First-principles data

compound	symmetry	functional	remark	magnetic moment [μB per atom]
CsSr2BrCl4	I4/mcm	r²SCAN+rVV10	-	0.00
CsLiAu$_{2}$Te$_{2}$ (cesium lithium gold telluride)	Cccm	DFT-r2SCAN	-	0.00
Cs$_{3}$AuSe	Cmcm	DFT-PBE	-	0.00
V$_{2}$SiO$_{4}$	Fd$\bar{3}$m	DFT-r2SCAN	-	0.00
SrFe2Se4	I4/m	DFT-r2SCAN	-	0.00
CoHfTiO$_{5}$	Cmc2$_{1}$	DFT-PBE	-	0.00
Be$_{4}$Si$_{2}$O$_{7}$(OH)$_{2}$	Imm2	r²SCAN+rVV10	-	0.00
Fe$_{2}$InCrS$_{6}$	P$\bar{1}$	DFT-r2SCAN	the magnetic order is undecided	0.30